- monoclinic HfO2, selenium on the oxygen site (Se_O), O site, CN = 4 (Hf), d_avg = 2.20 Å, M = 0 μB (q = +4), 1 μB (q = +3), metastable at q = +3: HSE06 + one-dimensional multiphonon theory (remark: it has rearranged away from the named sites; one charge is never the lowest (negative U); the host also self-traps holes; the repulsion is overstated; depends on where the coupling is taken; such values missed their lab check badly, and real capture can be far faster) hole-capture cross section of the +3 charge state at 300 K, direct multiphonon process 1.1e-22 cm², hole-capture cross section of the +3 charge state at 450 K, direct multiphonon process 1.3e-21 cm², C_p (300 K, direct multiphonon capture, defect charge q = +3 before capture) 7e-16 cm³/s, activation energy of the hole capture cross section near 300 K for charge state +3 0.17 eV
- wurtzite GaN, platinum in an interstitial position (Pt_i), net spin moment: 0 μB for charge +4, 1 μB for charge +3: r2SCAN + one-dimensional multiphonon theory with HSE06 coupling (remark: one charge is never the lowest (negative U); one charge would lose its carrier to a band; from an extrapolated curve; other routes probably dominate; depends on where the coupling is taken; such values missed their lab check badly, and real capture can be far faster) direct nonradiative multiphonon electron capture cross section at T = 300 K, initial charge state +4 1.5e-23 cm²
- 4H-SiC in P63mc, No. 186, oxygen in an interstitial position (O_i), overall spin moment 1 μB when the defect charge is +1, 0 μB when it is 0, metastable arrangement when it is 0: DD-r2SCAN + one-dimensional multiphonon theory with HSE06 coupling (remark: from an extrapolated curve; such values missed their lab check badly, and real capture can be far faster) hole-capture cross section of the 0 charge state at 300 K, direct multiphonon process 3.6e-16 cm²
- beta-Si3N4 in P63/m, No. 176, gallium on the silicon site (Ga_Si), net spin moment: 1 μB for charge 0, 0 μB for charge -1: r2SCAN + one-dimensional multiphonon theory with HSE06 coupling (remark: from an extrapolated curve; near or past the s-wave limit, so it only shows fast capture; such values missed their lab check badly, and real capture can be far faster) hole-capture cross section of the -1 charge state at 300 K, direct multiphonon process 5.7e-14 cm²